DFT results

- Na4Fe2O5 (P21/c), (10-2) surface, ending in O over Na2FeO: r²SCAN+U atom-projected moment m of the Fe atoms closest to the surface 3.47 μ_B